- T-phase (P42/nmc) HfO2 (001) film with 6 layers of metal ions and vacuum on both sides, indexing cell 3.6 Å × 3.6 Å × 5.2 Å, NH3 uptake of 2 per 25 Å² per side: one-shot HSE06 on r2SCAN+rVV10 orbitals and geometries (remark: not checked against measurements; it may have no barrier to the lower form; sensitive to the arrangement of H; only metastable) IE shift vs. bare film (from bulk Ev, avg. of both faces) -3.67 eV
- a free-standing (111) film of 8 cation layers cut from monoclinic (P21/c) Hf0.5Zr0.5O2, Hf and Zr in alternate planes, with 4 H2O taken up on each face per 49 Å² cell: one-shot HSE06 on r2SCAN+rVV10 orbitals and geometries (remark: not checked against measurements; sensitive to the arrangement of H) IE shift vs. bare film (from bulk Ev, avg. of both faces) -0.94 eV